Simulation summary

compound; space group; case; functional; remark; E_f [eV/atom]
Na2V3S6Te; P-62m; -; DFT-r2SCAN; -; -1.10
TaCuCo2; P4/mmm; -; DFT-r2SCAN; doubtful: it includes the strain energy of another functional's geometry; -0.01
LiAg5Ge2; Pm; -; DFT-PBE; doubtful: it includes the strain energy of another functional's geometry; -0.01
Ga3Al2Sb3Bi2; R3m; -; DFT-r2SCAN; doubtful: it includes the strain energy of another functional's geometry; -0.13
ScPb2TaSe6; Fm-3m; -; DFT-PBEsol; -; -0.56
VNi12Ga3; P4/mmm; -; DFT-PBE; -; -0.30
Fe2CoMn; R3m; -; BLYP; doubtful: it includes the strain energy of another functional's geometry; 0.12
BaTi2SnO6; P4/mmm; -; DFT-PBEsol; -; -2.79
Zn2HgSTe2; P3m1; -; RPBE; -; -0.30
NbTi2Si6; C222; -; DFT-PBE; -; -0.56
Al2AsSb; Cm; Cm order with 44% unlike pairs; PBE+D3; doubtful: it includes the strain energy of another functional's geometry; -0.28
AlVAs2I2; Cm; -; SCAN; doubtful: it includes the strain energy of another functional's geometry; -0.30